r2SCAN-L predicts that cubic manganese iron cobalt silicide (MnFeCoSi) (F-43m) (remark: doubtful: it includes the strain energy of another functional's geometry) has an alloy formation enthalpy from the F-43m parent compounds Mn2CoSi and Fe2CoSi of -24.95 meV/atom.